Simulation summary

| compound | symmetry | method | heat of formation [eV per atom] |
|---|---|---|---|
| cubic Cu3Ga | Fm-3m, no. 225 | r2SCAN | -0.09 |